{"compound": "In2Al4As5P", "space_group": "P3m1", "method": "PBEsol", "remark": "without LO-TO splitting", "top zone-centre optical mode [cm-1]": 382}
{"compound": "MgZn4S3Se2", "space_group": "I-4m2", "method": "PBEsol", "remark": "without LO-TO splitting", "top zone-centre optical mode [cm-1]": 359}
{"compound": "Cs2CeBr6", "space_group": "#164", "method": "PET-OMat-S (machine-learned potential)", "remark": "without LO-TO splitting", "top zone-centre optical mode [cm-1]": 187}
{"compound": "BaPbSn2O6", "space_group": "#155", "method": "PBEsol", "remark": "without LO-TO splitting", "top zone-centre optical mode [cm-1]": 723}